| compound | space group | functional | remark | formation energy from the elements [eV per atom] |
|---|---|---|---|---|
| Ti3SiC4 | P-6m2 | RPA@r2SCAN | - | 0.3 |
| NiAgPd2In2 | P3m1 | r2SCAN | - | -0.3 |
| Pb3CdSe4 | I4/mmm | r2SCAN | - | -0.6 |
| TiV2SnS8 | P2/m | PET-OMat-S (machine-learned potential) | doubtful: it includes the strain energy of another functional's geometry | -0.8 |
| NbMo | Cmmm | r2SCAN | - | -0.1 |
| Li2Ge2Se3 | C2/m | rVV10 | doubtful: it includes the strain energy of another functional's geometry | -0.6 |
| LiSbO2 | P21/m | r2SCAN+D3(BJ) | - | -1.8 |
| C10H6Al2F4N4 | C2/m | LDA | doubtful: it includes the strain energy of another functional's geometry | -0.6 |
| Sc6S | P-31m | MACE-MPA-0 (machine-learned potential) | - | -0.5 |
| CsLiLaRuO6 | F-43m | RPA@r2SCAN | - | -1.6 |
| CI3F3Si | C2/m | SevenNet-l3i5+D3(BJ) (machine-learned potential) | doubtful: it relaxed to a cell whose proportions differ from the given one's by over 8% | -1.1 |
| W2Pt2S6TeSe | Cm | LDA | doubtful: it includes the strain energy of another functional's geometry | -0.5 |
| wurtz-stannite Cu2ZnGeSe4 | - | PET-OMAD-S (machine-learned potential) | - | -0.3 |
| Pt2NiPdTe8 | P-1 | r2SCAN | doubtful: it includes the strain energy of another functional's geometry | -0.3 |
| IrC6N6H3 | P-31m | PBEsol | - | 0.2 |
| Rb2LaInO4 | P2/m | PBEsol | - | -2.1 |